Calculated properties

Crystal, Space group, Functional, Electron band mass [m_e]
AlInO3, R3m, r2SCAN+rVV10, 0.29
SnRbH, Ama2, hybrid DFT (HSE06), 0.18